Calculated properties

Compound & Symmetry & Method & Result \\
\hline
AgPbF3 & R3c & DFT-r2SCAN & hydrostatic charge constant (dh) 10.9 pC/N; minimum principal strain per unit electric field along the polar axis 3.2 pC/N; largest shear piezoelectric strain constant 51.0 pC/N; maximum thickness-shear electromechanical coupling coefficient k² 17.4 % \\
Li2SiS3 & Cmc21 & DFT-r2SCAN & hydrostatic charge constant (dh) 0.9 pC/N; minimum principal strain per unit electric field along the polar axis -4.5 pC/N; largest shear piezoelectric strain constant 8.9 pC/N; maximum thickness-shear electromechanical coupling coefficient k² 2.6 % \\
K2PbO3 (potassium metaplumbate) & Cmc2_1 & DFT-r2SCAN & hydrostatic charge constant (dh) 1.9 pC/N; minimum principal strain per unit electric field along the polar axis -11.1 pC/N; largest shear piezoelectric strain constant 29.3 pC/N; maximum thickness-shear electromechanical coupling coefficient k² 12.5 % \\
HoCuGeCl6 & R3 & DFT-r2SCAN & hydrostatic charge constant (dh) 52.2 pC/N; largest shear piezoelectric strain constant 52.5 pC/N; maximum thickness-shear electromechanical coupling coefficient k² 13.9 % \\
LiCl & P63mc & DFT-r2SCAN & hydrostatic charge constant (dh) 0.8 pC/N; minimum principal strain per unit electric field along the polar axis -8.7 pC/N; largest shear piezoelectric strain constant 23.9 pC/N; maximum thickness-shear electromechanical coupling coefficient k² 12.5 % \\
RbLiCl2 & P3_121 & DFT-r2SCAN & hydrostatic charge constant (dh) 0.0 pC/N; largest shear piezoelectric strain constant 48.8 pC/N; maximum thickness-shear electromechanical coupling coefficient k² 21.1 % \\
GaSbO3 & Pc & DFT-r2SCAN & hydrostatic charge constant (dh) 3.0 pC/N; largest shear piezoelectric strain constant 53.2 pC/N; maximum thickness-shear electromechanical coupling coefficient k² 38.9 % \\
Li2MgBr4 & Pmn21 & DFT-r2SCAN & hydrostatic charge constant (dh) 0.9 pC/N; minimum principal strain per unit electric field along the polar axis -10.3 pC/N; largest shear piezoelectric strain constant 23.8 pC/N; maximum thickness-shear electromechanical coupling coefficient k² 8.5 % \\